First-principles data

PBEsol ΔSCF on r2SCAN+rVV10 geometries predicts that a surface Rh atom (bonded to 9 Rh, and to W of the adsorbate; 0.1 Å above the adsorbate-free surface's top heavy atom) beside the adsorbed product of the step WCl5 → WCl4* + Cl* on bare (111)-oriented rhodium surface (surface coverage 1.01 nm⁻²) (remark: its lab check passed, but had no case like this; the product may have lower forms) has a Rh 3d5/2 BE (vs. EF, one-point calibration to experiment) of 307.50 eV and a XPS chemical shift of Rh 3d5/2 from the substrate component of 0.28 eV.